Task: estimate the B2GP-PLYP-D3(BJ)//ωB97X-D3(BJ) result for the gas-phase dissociative ionization e⁻ + Si(NMe2)(OMe)2 → Si(OMe)2⁺ + NMe2 + 2 e⁻ (remark: not checked against measurements).
Answer: Eth (thermochemical, 0 K) 10.39 eV

Q: What does PBE0-D3(BJ)//ωB97X-D3(BJ) give for the appearance of O⁺ from gaseous MoO2Cl2 under electron impact (co-products: MoOCl2 + 2 e⁻) (remark: not checked against measurements)?
A: The Eth (thermochemical, 0 K) is 19.68 eV.